With r²SCAN, we obtain for AlCrO3 (R3c) a density of 4.63 g/cm³, an energy above competing phases of 24 meV/atom and a cohesive energy of 5.97 eV/atom.